Q: What does r²SCAN on r²SCAN+rVV10 geometries give for an unsupported ultrathin film of rutile-phase TiO₂ (P42/mnm) consisting of 6 cation planes parallel to (110) (unpassivated slab, 2×1 in-plane supercell, 2 Lu in place of Ti and 1 missing O per 38 Å², dopants in the second cation plane) (remark: the same calculation in r2SCAN+rVV10 missed its lab check)?
A: The Lu segregation energy relative to the film center, negative when favorable is -0.475 eV per Lu.

Task: estimate the r²SCAN+rVV10 result for an unsupported 6-cation-layer (100) slab cleaved from ferroelectric o-HfO₂ (Pca21) (polar axis along c, 1×2 supercell, clean surfaces, 2 Lu substituting for Hf in the second cation layer, 1 O vacancy, both per 51 Å² supercell) (remark: this method missed its lab check; the doped film is only metastable with the dopants in the middle; includes a rearrangement of a face with the dopants in the middle).
Answer: Lu segregation energy relative to the film center, negative when favorable -0.175 eV per Lu